Relaxed structures from a DFT study of an N vacancy near the interface of Si3N4 on GaN(1-100)

They can include metastable forms and reference structures, such as a clean host or a free molecule. Learned potentials proposed many of the starting structures, and made any amorphous part.

A periodic cell (Ga80H18N149Si50, charge -3), relaxed in r2SCAN:
297
Lattice="12.7344 0 0 0 10.3688 0 -0.7444 -0.0573 24.4299" pbc="T T T"
Ga 4.669 2.673 0.086
Ga 7.739 2.62 0.457
Ga 10.95 2.454 0.553
N 1.362 9.495 0.575
Ga 1.531 2.619 0.651
N 1.185 4.642 0.659
N 7.611 4.625 0.697
N 10.836 9.693 0.698
N 10.777 4.461 0.756
N 4.733 9.618 0.823
Ga 1.283 7.604 0.92
Ga 10.824 7.726 0.94
Ga 4.497 7.672 0.957
Ga 7.674 7.744 0.972
N 7.757 9.689 0.971
N 3.245 3.008 1.408
N 12.569 1.923 1.54
N 6.195 2.023 1.494
N 9.331 1.963 1.54
Ga 12.592 10.329 1.492
Ga 9.342 0.026 1.728
Ga 6.153 0.085 1.744
Ga 3.111 4.986 1.703
Ga 9.199 5.147 1.725
Ga 5.847 5.181 1.702
Ga 12.415 5.151 1.696
Ga 2.99 0.072 1.775
N 2.87 7.02 1.826
N 6.12 7.135 1.874
N 9.259 7.088 1.871
N 12.38 7.096 1.863
Ga 3.036 2.542 3.299
Ga 12.534 2.531 3.418
Ga 6.148 2.598 3.378
Ga 9.326 2.572 3.431
N 12.522 9.72 3.427
N 9.288 4.511 3.549
N 12.467 4.482 3.527
N 6.138 4.516 3.579
Ga 2.922 7.654 3.619
Ga 6.117 7.783 3.627
Ga 9.294 7.76 3.638
Ga 12.471 7.765 3.619
N 2.977 9.562 3.619
N 6.155 9.748 3.58
N 9.346 9.724 3.554
N 2.929 4.518 3.658
Ga 7.743 0.006 4.447
N 1.399 1.922 4.364
N 4.58 1.926 4.383
N 7.744 1.949 4.393
N 10.926 1.933 4.39
Ga 10.895 5.149 4.445
Ga 1.393 10.338 4.369
Ga 4.531 10.344 4.436
Ga 10.962 10.354 4.404
Ga 1.335 5.13 4.452
Ga 4.536 5.136 4.476
Ga 7.697 5.168 4.462
N 1.296 7.076 4.534
N 4.549 7.085 4.54
N 7.71 7.122 4.547
N 10.882 7.105 4.541
Ga 1.384 2.561 6.206
Ga 4.558 2.574 6.218
Ga 7.733 2.582 6.237
Ga 10.928 2.563 6.239
N 1.346 4.506 6.324
N 4.553 4.515 6.342
N 7.724 4.526 6.318
N 10.897 4.513 6.305
Ga 10.896 7.748 6.337
Ga 1.345 7.753 6.311
Ga 4.535 7.762 6.32
Ga 7.714 7.763 6.34
N 1.355 9.709 6.261
N 4.55 9.716 6.302
N 7.746 9.719 6.286
N 10.941 9.707 6.268
Ga 2.942 -0.018 7.167
Ga 6.145 0 7.161
Ga 9.345 -0.018 7.159
N -0.211 1.926 7.194
N 2.967 1.936 7.186
N 9.333 1.935 7.192
N 6.149 1.951 7.206
Ga 12.497 5.143 7.209
Ga 2.951 5.155 7.206
Ga 6.136 5.167 7.23
Ga 9.306 5.153 7.224
N 2.938 7.112 7.238
N 12.487 7.099 7.245
Ga -0.207 10.344 7.185
N 6.126 7.123 7.267
N 9.299 7.106 7.263
Ga -0.202 2.545 9.037
Ga 2.975 2.592 9.014
Ga 6.155 2.603 9.046
Ga 9.336 2.563 9.034
Ga -0.255 7.737 9.046
Ga 2.943 7.764 9.041
N -0.195 9.692 9.042
N 2.952 9.72 9.023
N 6.15 9.737 8.989
N 9.338 9.694 8.989
N -0.228 4.495 9.06
N 2.973 4.539 9.076
N 6.144 4.545 9.085
N 9.288 4.511 9.08
Ga 9.279 7.739 9.076
Ga 6.128 7.782 9.073
Ga 4.56 0.043 9.863
Ga 7.752 -0.004 9.87
Ga 10.925 10.302 9.909
N 1.411 1.918 9.993
N 10.937 1.886 9.975
N 4.547 2.002 10.007
N 7.754 1.957 10
Ga 1.367 5.14 9.962
Ga 10.899 5.105 9.958
Ga 4.568 5.184 10.011
Ga 7.706 5.166 10.044
N 1.341 7.101 9.956
N 4.527 7.137 9.988
N 10.88 7.058 9.956
Ga 1.389 10.333 9.987
N 7.689 7.118 10.051
N 7.755 9.698 11.646
N 4.609 9.792 11.644
Ga 1.288 7.744 11.749
N 10.94 9.597 11.7
Ga 1.452 2.534 11.826
Ga 10.966 2.467 11.822
N 10.892 4.41 11.768
N 1.397 4.479 11.795
Ga 10.827 7.655 11.766
Ga 4.482 7.832 11.775
Ga 7.792 2.608 11.851
Ga 4.559 2.683 11.858
N 4.603 4.63 11.887
N 7.656 4.56 11.914
Ga 7.646 7.772 11.893
N 1.425 9.701 11.861
Ga 6.219 0.062 12.541
N 6.167 1.984 12.648
N -0.309 6.97 12.645
Ga 9.352 10.156 12.626
Ga -0.242 4.968 12.714
N 2.848 7.114 12.707
Ga 3.13 -0.025 12.762
N 9.376 1.745 12.796
N -0.102 1.861 12.751
Ga 9.326 4.969 12.797
Ga 2.936 5.177 12.764
N 9.268 6.953 12.776
Ga -0.235 10.257 12.751
N 5.995 7.384 12.933
N 3.029 1.937 12.974
Ga 6.116 5.307 13.036
H 6.156 2.165 13.654
N 3.833 9.181 14.149
H 11.976 9.91 14.145
Si 2.663 7.993 14.23
N 8.961 9.211 14.217
Si -0.299 7.424 14.311
N 9.296 3.89 14.379
N -0.314 4.046 14.355
N 3.158 4.353 14.415
Si 9.278 7.553 14.45
Si 5.448 8.566 14.352
N 6.364 9.985 14.37
Si 9.575 2.199 14.515
Si -0.106 2.385 14.46
Si 2.907 2.665 14.645
N 1.051 8.456 14.625
N 6.022 4.998 14.979
N 10.881 7.529 14.976
N 11.164 1.784 15.128
Si 7.867 10.053 15.191
N 1.401 2.137 15.391
N 0.286 6.287 15.427
Si 4.477 4.422 15.515
N 8.427 6.33 15.488
H 11.168 0.875 15.575
N 8.576 1.239 15.632
N 2.873 7.14 15.677
N 5.57 7.574 15.737
N 4.273 2.652 15.793
Si 9.181 4.688 15.865
Si -0.361 4.823 15.857
Si 6.764 6.314 16.027
H 10.935 7.32 15.967
Si 1.276 7.442 16.104
H 7.329 3.515 16.464
N 10.776 4.856 16.519
N 7.674 9.05 16.545
Si 4.192 7.113 16.678
H 6.696 8.827 16.699
N 2.214 0.091 16.898
N 8.255 3.563 16.888
N 4.266 5.369 16.969
Si 1.615 1.734 17.145
H 1.586 4.84 17.114
N 0.643 4.479 17.228
Si 8.655 1.885 17.315
Si 4.425 2.233 17.462
N 0.805 8.001 17.585
H 9.901 9.76 17.552
N 6.628 6.245 17.861
Si 8.532 9.459 17.948
Si 1.045 9.703 17.885
N 4.793 0.582 17.98
N 12.047 9.924 17.95
N 2.852 2.5 18.136
Si 10.861 5.335 18.136
N 3.841 8.1 18.052
Si 3.434 9.837 18.095
N 5.616 3.285 18.223
Si 5.383 5.086 18.229
N 7.742 0.661 18.303
N 0.23 1.977 18.261
N 10.105 2.106 18.287
N 10.915 7.028 18.311
Si 12.1 8.193 18.506
Si 11.499 1.019 18.729
Si 0.366 3.674 18.724
H 2.364 6.165 18.813
N 8.467 8.062 18.942
Si 6.199 0.272 19.016
N 9.339 5.126 18.986
N 11.582 4.212 19.235
N 2.111 9.836 19.25
Si 6.861 7.493 19.278
Si 9.979 3.511 19.443
Si 9.544 6.837 19.409
Si 3.415 7.004 19.389
N 6.043 8.995 19.393
N 4.797 5.9 19.66
H 7.577 4.296 19.835
Si 5.796 2.789 19.914
Si 2.77 2.881 19.87
N 1.557 4.133 19.893
N -0.108 8.361 20.098
H 5.387 8.933 20.172
N 11.042 0.418 20.363
N 5.965 1.171 20.471
N 4.317 3.34 20.485
N 7.029 3.788 20.529
Si 1.534 8.925 20.573
N 2.842 7.799 20.802
N 2.198 1.804 21.043
N 9.492 2.828 20.959
N 10.009 6.892 21.011
N 6.931 7.201 20.989
H -0.602 3.339 21.055
Si 4.736 4.894 21.087
H 10.697 6.163 21.235
Si 11.91 9.493 21.196
H 7.009 6.239 21.28
H 2.939 1.278 21.501
N -0.573 2.443 21.523
Si 1.691 4.938 21.451
Si 10.647 1.684 21.57
N 3.294 5.325 21.808
N 0.728 9.802 21.823
Si 8.023 3.224 21.883
Si 1.004 2.252 22.198
Si 5.871 0.957 22.274
N 1.064 6.344 22.276
Si 9.805 7.822 22.399
Si 6.962 8.251 22.444
H 11.493 3.853 22.495
Si 2.653 7.195 22.479
N 11 9.05 22.545
N 5.583 4.894 22.585
N 8.536 9.024 22.627
N 5.755 9.535 22.617
N 1.192 3.883 22.664
N 11.389 4.817 22.806
N 7.093 2.084 22.874
N 8.411 4.606 22.852
N 2.701 9.005 23.106
N 4.396 1.161 23.196
N 10.149 1.31 23.196
Si 0.27 5.187 23.43
Si 1.256 9.986 23.44
Si 9.848 10.013 23.401
Si 4.03 4.96 23.475
Si 6.939 5.336 23.528
Si 4.162 9.835 23.518
N 1.112 1.33 23.615
Si 9.916 5.142 23.584
N 9.896 6.81 23.734
N 6.883 7.037 23.65
N 3.583 6.612 23.818
H -0.014 6.806 24.057
H 6.971 9.893 24.416

A periodic cell (Ga80H18N149Si50, charge +4, net moment 1 μB), relaxed in r2SCAN:
297
Lattice="12.7344 0 0 0 10.3688 0 -0.7444 -0.0573 24.4299" pbc="T T T"
H 7.769 9.954 0.019
Ga 4.719 2.464 0.366
Ga 10.985 2.436 0.541
Ga 7.824 2.576 0.499
N 1.468 9.592 0.613
Ga 1.514 2.471 0.651
N 1.354 4.54 0.66
N 10.881 9.696 0.689
N 10.894 4.458 0.752
N 7.769 4.606 0.757
Ga 4.604 7.599 0.782
N 4.795 9.593 0.831
Ga 1.311 7.69 0.873
Ga 10.89 7.738 0.944
Ga 7.782 7.769 1.04
N 7.816 9.691 1.001
N 12.588 1.913 1.546
N 9.383 1.961 1.55
Ga 12.585 10.33 1.534
N 3.16 1.926 1.563
N 6.26 2.004 1.555
Ga 3.102 10.308 1.629
Ga 12.484 5.13 1.697
Ga 2.767 5.204 1.745
N 2.966 7.086 1.713
Ga 9.41 0.028 1.767
Ga 6.232 0.052 1.792
Ga 9.387 5.142 1.795
Ga 6.324 5.194 1.836
N 6.137 7.068 1.822
N 12.481 7.086 1.818
N 9.346 7.079 1.894
Ga 3.059 2.526 3.438
Ga 12.56 2.529 3.442
N 12.562 9.705 3.41
Ga 6.208 2.547 3.461
Ga 9.378 2.549 3.472
N 3.002 4.489 3.471
N 12.537 4.484 3.505
N 3.016 9.699 3.457
N 6.164 4.491 3.554
N 9.351 4.489 3.573
Ga 2.987 7.75 3.565
Ga 6.146 7.769 3.634
Ga 12.526 7.751 3.61
N 6.196 9.717 3.577
N 9.394 9.71 3.56
Ga 9.361 7.754 3.676
N 1.438 1.92 4.355
N 4.622 1.924 4.404
N 7.79 1.925 4.403
N 10.977 1.916 4.389
Ga 1.408 10.337 4.38
Ga 11.004 10.338 4.435
Ga 1.38 5.136 4.454
Ga 10.96 5.135 4.485
Ga 4.566 5.156 4.463
Ga 7.776 5.154 4.511
N 1.403 7.089 4.458
N 4.553 7.1 4.484
N 7.739 7.1 4.51
N 10.956 7.087 4.524
Ga 4.584 10.345 4.452
Ga 7.796 10.348 4.477
Ga 1.414 2.54 6.238
N 1.401 9.688 6.216
Ga 7.773 2.549 6.276
Ga 10.964 2.539 6.266
Ga 4.596 2.557 6.267
N 1.404 4.493 6.266
N 4.572 4.507 6.275
N 7.748 4.496 6.306
N 10.943 4.488 6.301
Ga 1.392 7.733 6.297
Ga 4.562 7.743 6.323
Ga 7.744 7.741 6.342
Ga 10.941 7.728 6.344
N 4.567 9.695 6.264
N 7.775 9.691 6.279
N 10.981 9.683 6.26
N -0.169 1.902 7.183
N 2.999 1.918 7.179
N 6.179 1.924 7.204
N 9.37 1.906 7.187
Ga -0.192 5.122 7.21
Ga 2.987 5.142 7.214
Ga 6.157 5.145 7.229
Ga 9.342 5.127 7.231
N -0.192 7.076 7.209
N 2.972 7.093 7.212
N 6.149 7.097 7.232
N 9.333 7.078 7.226
Ga -0.167 10.319 7.187
Ga 2.972 10.334 7.174
Ga 6.171 10.341 7.164
Ga 9.38 10.323 7.167
Ga -0.174 2.521 9.045
Ga 9.36 2.534 9.043
Ga 2.996 2.567 9.029
N -0.197 4.47 9.036
Ga -0.224 7.713 9.032
Ga 2.962 7.742 9.035
N -0.165 9.666 9.022
N 2.972 9.695 9.002
N 6.164 9.705 8.973
N 9.362 9.661 8.975
Ga 6.175 2.572 9.062
N 2.994 4.514 9.051
N 6.153 4.513 9.058
N 9.306 4.48 9.061
Ga 9.302 7.71 9.057
Ga 6.141 7.752 9.06
Ga 4.575 0.015 9.859
Ga 10.921 5.08 9.938
N 10.904 7.032 9.92
N 1.364 7.078 9.94
Ga 7.773 10.332 9.851
Ga 10.951 10.277 9.895
N 1.433 1.896 9.989
N 7.775 1.922 9.992
N 10.961 1.86 9.962
N 4.567 1.971 10.005
Ga 1.39 5.12 9.957
Ga 7.719 5.131 10.023
Ga 4.583 5.154 10.005
N 4.543 7.106 9.967
N 7.707 7.081 10.015
Ga 1.413 10.314 9.982
N 7.767 9.654 11.629
N 4.616 9.756 11.638
N 10.899 4.392 11.748
Ga 10.834 7.639 11.726
Ga 1.299 7.731 11.732
N 10.951 9.577 11.69
Ga 1.464 2.524 11.822
Ga 10.982 2.451 11.807
Ga 7.795 2.577 11.844
N 1.406 4.468 11.785
Ga 7.639 7.727 11.847
Ga 4.476 7.799 11.752
Ga 4.566 2.653 11.859
N 7.652 4.528 11.892
N 4.599 4.601 11.878
N 1.439 9.686 11.851
Ga 6.229 0.037 12.495
N 6.175 1.946 12.649
N -0.318 6.973 12.63
Ga 9.361 10.15 12.575
N -0.096 1.864 12.741
Ga -0.237 4.97 12.689
N 9.274 6.917 12.75
N 2.848 7.103 12.71
Ga -0.216 10.265 12.727
N 9.383 1.716 12.792
Ga 9.325 4.922 12.761
Ga 2.939 5.162 12.759
Ga 3.139 10.324 12.754
N 5.998 7.342 12.915
N 3.04 1.915 12.979
Ga 6.11 5.261 13.006
H 6.17 2.133 13.653
H 12 9.944 14.129
Si 2.659 7.99 14.227
N 3.856 9.163 14.16
N 8.883 9.173 14.195
N -0.331 4.062 14.336
Si -0.327 7.512 14.261
Si 5.451 8.493 14.302
N 6.436 9.888 14.316
Si -0.115 2.398 14.439
N 9.254 3.855 14.364
N 3.149 4.337 14.42
Si 9.236 7.476 14.401
Si 9.582 2.177 14.504
Si 2.911 2.647 14.634
N 1.051 8.475 14.627
N 10.831 7.793 14.909
N 5.997 4.971 14.97
N 11.165 1.792 15.132
Si 7.854 10.06 15.25
N 1.39 2.144 15.376
N 8.401 6.31 15.448
N 0.12 6.366 15.426
Si 4.455 4.41 15.515
H 11.189 0.875 15.563
N 8.588 1.208 15.659
N 2.821 7.108 15.678
N 5.557 7.554 15.725
N 4.28 2.647 15.823
Si 9.123 4.656 15.837
Si -0.442 4.854 15.814
H 10.881 7.93 15.916
Si 6.736 6.273 15.965
Si 1.219 7.436 16.083
H 7.28 3.462 16.374
N 10.703 4.858 16.498
Si 4.161 7.108 16.649
H 6.721 8.688 16.65
N 7.662 9.074 16.601
N 2.192 0.095 16.899
N 8.166 3.546 16.877
N 4.234 5.37 16.996
Si 1.566 1.741 17.093
H 1.532 4.854 17.052
N 0.577 4.532 17.181
Si 8.6 1.884 17.325
Si 4.385 2.241 17.487
N 0.779 7.984 17.594
N 6.633 6.232 17.79
Si 1.009 9.692 17.847
H 9.837 9.754 17.751
N 12.016 9.926 17.939
N 3.848 8.108 18.047
Si 8.438 9.477 18.043
N 4.745 0.606 18.057
N 2.796 2.51 18.102
Si 10.781 5.365 18.096
Si 3.406 9.847 18.08
N 0.18 2.008 18.221
Si 5.389 5.108 18.2
N 10.052 2.112 18.283
N 10.822 7.066 18.296
N 7.673 0.691 18.386
N 5.485 3.325 18.386
Si 12.049 8.193 18.474
Si 0.276 3.719 18.647
Si 11.466 1.044 18.681
H 2.599 6.012 18.932
N 9.255 5.143 18.969
N 8.314 8.061 19.029
Si 6.134 0.344 19.107
N 11.504 4.24 19.206
Si 6.684 7.466 19.23
N 2.07 9.808 19.242
Si 9.915 3.529 19.39
Si 9.459 6.859 19.362
Si 3.509 7.045 19.404
N 5.99 9.045 19.57
N 5.075 6.155 19.697
Si 2.616 2.908 19.768
N 1.462 4.191 19.827
H 7.488 4.277 19.774
Si 5.55 2.985 20.086
N -0.168 8.329 20.087
H 5.185 8.986 20.191
N 11.061 0.473 20.36
Si 1.481 8.835 20.498
H 2.07 0.827 20.603
N 5.84 1.359 20.554
N 4.04 3.66 20.559
N 6.897 4.087 20.602
N 2.884 7.812 20.802
N 2.036 1.792 20.891
N 9.38 2.837 20.914
H -0.635 3.293 20.902
N 9.872 6.871 21.012
Si 5.928 5.569 21.128
N 6.969 7.013 21.086
H 10.534 6.109 21.194
H 7.946 6.693 21.23
Si 11.907 9.526 21.159
Si 1.822 4.882 21.356
N 3.572 4.662 21.5
Si 10.587 1.719 21.55
N 12.062 2.554 21.597
N 0.76 9.73 21.794
Si 8.039 3.281 21.937
Si 0.951 2.259 22.127
Si 5.86 1.05 22.32
N 1.331 6.275 22.261
H 11.618 3.912 22.438
Si 9.852 7.838 22.4
Si 2.663 7.395 22.487
N 11.023 9.078 22.53
N 1.303 3.855 22.607
Si 6.984 8.324 22.559
N 8.557 9.031 22.625
N 5.774 4.919 22.696
N 5.766 9.585 22.66
N 11.534 4.865 22.846
N 7.092 2.157 22.915
N 8.515 4.64 22.897
N 10.115 1.336 23.187
Si 4.133 4.896 23.194
N 2.727 9.039 23.162
N 4.418 1.216 23.298
Si 0.431 5.144 23.377
Si 1.249 10.023 23.386
Si 9.872 10.036 23.398
N 1.031 1.33 23.536
N 3.718 6.551 23.543
Si 4.203 9.888 23.538
Si 10.051 5.17 23.598
Si 7.114 5.39 23.652
N 9.952 6.833 23.738
N 6.944 7.081 23.724
H 0.174 6.788 24.011

A periodic cell (Ga80H18N149Si50, charge +2, net moment 1 μB), relaxed in r2SCAN:
297
Lattice="12.7344 0 0 0 10.3688 0 -0.7444 -0.0573 24.4299" pbc="T T T"
H 7.769 9.957 0.014
Ga 4.714 2.506 0.293
Ga 7.803 2.603 0.507
Ga 10.98 2.449 0.551
N 1.47 9.588 0.617
Ga 1.53 2.492 0.652
N 1.418 4.557 0.678
N 10.881 9.696 0.689
N 10.89 4.467 0.775
N 7.706 4.62 0.782
Ga 4.601 7.598 0.79
N 4.794 9.604 0.823
Ga 1.332 7.675 0.889
Ga 10.891 7.732 0.948
Ga 7.765 7.763 1.049
N 7.811 9.695 0.996
N 12.591 1.921 1.542
N 6.239 2.019 1.541
N 9.374 1.969 1.549
Ga 12.591 10.334 1.528
N 3.169 1.942 1.557
Ga 3.109 10.324 1.626
Ga 12.53 5.132 1.696
Ga 3.01 5.171 1.697
N 2.97 7.104 1.727
Ga 9.403 0.034 1.76
Ga 6.225 0.069 1.782
Ga 9.339 5.147 1.796
Ga 6.089 5.165 1.787
N 6.139 7.09 1.829
N 12.484 7.09 1.819
N 9.343 7.087 1.892
Ga 12.562 2.542 3.44
Ga 3.061 2.552 3.435
N 12.56 9.715 3.409
Ga 6.2 2.576 3.452
Ga 9.373 2.564 3.47
N 2.992 4.503 3.505
N 12.538 4.493 3.509
N 3.017 9.712 3.458
N 6.168 4.51 3.574
N 9.347 4.5 3.578
Ga 2.989 7.755 3.559
Ga 6.143 7.776 3.625
Ga 12.528 7.758 3.607
N 6.192 9.733 3.573
N 9.392 9.721 3.557
Ga 9.356 7.763 3.672
Ga 4.583 -0.009 4.449
N 1.437 1.929 4.355
N 4.62 1.936 4.406
N 7.784 1.938 4.398
N 10.975 1.928 4.386
Ga 1.393 5.146 4.44
Ga 1.411 10.348 4.376
Ga 11.001 10.349 4.429
Ga 7.79 -0.007 4.471
Ga 10.958 5.146 4.475
Ga 4.566 5.157 4.474
Ga 7.758 5.167 4.495
N 1.401 7.104 4.463
N 4.554 7.111 4.492
N 7.739 7.118 4.514
N 10.954 7.1 4.523
Ga 1.412 2.557 6.234
N 1.399 9.701 6.215
Ga 4.594 2.572 6.266
Ga 7.769 2.569 6.269
Ga 10.962 2.554 6.262
N 1.399 4.508 6.269
N 4.572 4.521 6.295
N 7.748 4.515 6.306
N 10.94 4.503 6.298
Ga 1.391 7.744 6.296
Ga 10.938 7.74 6.343
Ga 4.562 7.756 6.323
Ga 7.742 7.754 6.341
N 4.565 9.709 6.264
N 7.772 9.706 6.276
N 10.977 9.697 6.258
Ga 6.169 -0.013 7.164
N -0.172 1.915 7.18
N 2.995 1.931 7.179
N 6.178 1.94 7.203
N 9.367 1.922 7.182
Ga -0.194 5.134 7.207
Ga 9.339 5.142 7.229
Ga 2.982 5.154 7.218
Ga 6.159 5.161 7.234
N -0.195 7.089 7.209
N 2.971 7.107 7.215
N 6.148 7.114 7.237
N 9.332 7.095 7.23
Ga -0.17 10.331 7.185
Ga 2.97 10.347 7.174
Ga 9.375 10.338 7.167
Ga -0.179 2.53 9.045
Ga 9.356 2.549 9.041
Ga 2.993 2.579 9.029
N -0.201 4.48 9.036
Ga -0.228 7.723 9.034
Ga 2.962 7.754 9.039
N -0.17 9.677 9.018
N 2.97 9.708 9.003
N 6.16 9.722 8.97
N 9.354 9.677 8.974
Ga 6.175 2.59 9.063
N 2.991 4.526 9.056
N 6.153 4.531 9.064
N 9.304 4.496 9.06
Ga 9.298 7.724 9.065
Ga 6.143 7.769 9.068
Ga 4.575 0.029 9.865
Ga 7.766 -0.02 9.863
Ga 10.918 5.091 9.942
N 10.903 7.043 9.921
N 1.363 7.087 9.937
Ga 10.944 10.285 9.898
N 1.43 1.903 9.986
N 7.773 1.942 9.989
N 10.957 1.87 9.958
N 4.565 1.987 10.002
Ga 1.386 5.128 9.96
Ga 4.581 5.172 10.01
Ga 7.719 5.153 10.033
N 4.543 7.122 9.972
N 7.705 7.103 10.023
Ga 1.406 10.319 9.985
N 7.756 9.681 11.63
N 4.613 9.774 11.639
N 10.893 4.394 11.745
Ga 10.834 7.642 11.737
Ga 1.296 7.732 11.735
N 10.945 9.582 11.68
Ga 1.457 2.521 11.825
Ga 10.969 2.451 11.811
Ga 7.799 2.593 11.848
N 1.402 4.464 11.785
Ga 4.483 7.817 11.766
N 1.431 9.687 11.849
Ga 4.568 2.668 11.86
N 7.654 4.547 11.896
N 4.598 4.615 11.879
Ga 7.647 7.759 11.873
Ga 6.227 0.051 12.532
N 6.174 1.97 12.641
N -0.304 6.96 12.619
Ga 9.355 10.139 12.609
N -0.102 1.845 12.736
Ga -0.243 4.96 12.689
N 9.27 6.943 12.741
N 2.848 7.102 12.705
Ga -0.234 10.241 12.734
N 9.379 1.726 12.785
Ga 9.326 4.957 12.773
Ga 2.934 5.167 12.759
Ga 3.133 10.333 12.752
N 5.996 7.37 12.924
N 3.036 1.925 12.976
Ga 6.111 5.295 13.008
H 6.169 2.147 13.648
H 11.967 9.894 14.127
Si 2.651 7.991 14.22
N 3.822 9.178 14.151
N 8.952 9.204 14.206
N -0.354 4.033 14.329
Si -0.313 7.423 14.28
Si 5.437 8.565 14.328
Si -0.129 2.374 14.433
N 9.263 3.867 14.361
N 3.144 4.342 14.419
Si 9.274 7.547 14.407
N 6.357 9.976 14.367
Si 9.567 2.181 14.501
Si 2.906 2.652 14.633
N 1.038 8.451 14.626
N 10.869 7.518 14.945
N 5.992 4.993 14.969
N 11.153 1.77 15.127
Si 7.859 10.036 15.184
N 1.387 2.132 15.372
N 0.258 6.278 15.404
N 8.408 6.325 15.44
H 11.158 0.832 15.512
Si 4.454 4.423 15.512
N 8.56 1.224 15.638
N 2.852 7.14 15.682
N 5.558 7.576 15.724
N 4.275 2.657 15.82
Si 9.132 4.683 15.827
Si -0.417 4.824 15.813
H 10.918 7.306 15.933
Si 6.751 6.305 15.951
Si 1.247 7.424 16.082
H 7.296 3.481 16.364
N 10.722 4.859 16.5
N 7.664 9.06 16.564
Si 4.181 7.119 16.652
H 6.696 8.763 16.654
N 2.189 0.084 16.903
N 8.18 3.561 16.873
N 4.234 5.376 16.996
Si 1.563 1.731 17.09
H 1.526 4.838 17.077
N 0.581 4.487 17.192
Si 8.594 1.881 17.29
Si 4.387 2.237 17.479
N 0.778 7.969 17.59
H 9.844 9.742 17.716
N 6.634 6.24 17.783
Si 1.008 9.678 17.849
N 12.018 9.913 17.946
Si 8.444 9.466 17.998
N 4.744 0.601 18.053
N 2.796 2.495 18.099
Si 10.789 5.342 18.104
N 3.853 8.106 18.058
Si 3.407 9.84 18.083
N 0.178 1.984 18.225
Si 5.396 5.109 18.19
N 10.045 2.099 18.278
N 10.834 7.043 18.306
N 7.676 0.678 18.362
N 5.492 3.321 18.373
Si 12.049 8.183 18.469
Si 11.458 1.029 18.678
Si 0.27 3.69 18.657
H 2.596 6.008 18.932
N 9.259 5.131 18.973
N 8.325 8.058 19.014
Si 6.146 0.337 19.092
N 11.5 4.214 19.218
Si 6.694 7.462 19.22
N 2.07 9.792 19.245
Si 9.905 3.51 19.387
Si 9.46 6.849 19.357
Si 3.512 7.035 19.407
N 6.001 9.04 19.561
N 5.077 6.149 19.688
Si 2.616 2.893 19.764
N 1.458 4.173 19.826
H 7.485 4.279 19.778
Si 5.552 2.978 20.074
N -0.167 8.322 20.087
H 5.196 8.98 20.182
N 11.062 0.469 20.362
N 5.85 1.352 20.54
N 4.037 3.639 20.545
Si 1.485 8.819 20.505
H 2.058 0.812 20.597
N 6.89 4.085 20.602
N 2.887 7.796 20.809
N 2.028 1.777 20.884
N 9.373 2.831 20.918
H 12.093 3.296 20.922
N 9.868 6.863 21.011
Si 5.91 5.565 21.132
N 6.967 7.005 21.081
H 10.524 6.097 21.195
H 7.939 6.675 21.231
Si 11.911 9.521 21.159
Si 1.825 4.872 21.348
N 3.577 4.671 21.468
Si 10.584 1.715 21.555
N 12.061 2.546 21.606
N 0.764 9.718 21.798
Si 8.03 3.28 21.946
Si 0.954 2.248 22.129
Si 5.859 1.037 22.308
N 1.323 6.262 22.252
Si 9.853 7.831 22.4
H 11.624 3.898 22.472
Si 2.666 7.362 22.497
N 11.023 9.074 22.528
N 1.313 3.844 22.601
Si 6.987 8.312 22.559
N 8.56 9.024 22.623
N 5.769 9.569 22.649
N 5.765 4.916 22.695
N 7.083 2.151 22.911
N 8.507 4.63 22.919
N 11.544 4.849 22.881
N 10.113 1.331 23.189
Si 4.115 4.819 23.19
N 2.729 9.011 23.166
N 4.411 1.193 23.267
Si 0.453 5.13 23.398
Si 1.254 10.011 23.394
Si 9.873 10.031 23.4
N 1.038 1.322 23.539
Si 4.205 9.874 23.53
Si 10.051 5.164 23.618
N 3.693 6.493 23.561
Si 7.09 5.38 23.672
N 9.959 6.829 23.738
N 6.945 7.075 23.725
H 0.194 6.794 24.013
